Computed values

r2SCAN+D3(BJ) run on Mo2VSe5Te (Cm), 2D slab, 1 layer thick finished: avg. NN distance r_NN = 2.526 Å, thickness between the outermost atoms = 3.540 Å, length of lattice vector a = 3.346 Å, unit cell dimension b = 17.43 Å